Simulation summary

At the TM level, ordered HfTe<sub>0.5</sub>S<sub>1.5</sub> (P-3m1) (remark: doubtful: it includes the strain energy of another functional's geometry) shows an energy of mixing from HfS2 and HfTe2 in the P-3m1 structure of 19.84 meV/atom.